{"formula": "Mo4Si2CN", "sg": "P-3m1", "xc": "PET-OMat-S (machine-learned potential)", "shear modulus (Hill average) [GPa]": 71.18, "Young's modulus (Hill average) [GPa]": 192.8, "elastic constant C11 [GPa]": 267.4, "elastic constant C12 [GPa]": 163.8, "elastic constant C13 [GPa]": 207.5, "elastic constant C33 [GPa]": 351.0}
{"formula": "Ti-Li compound TiLi2", "sg": "P6/mmm", "xc": "RPA@r2SCAN", "energy of formation [eV per atom]": 0.39}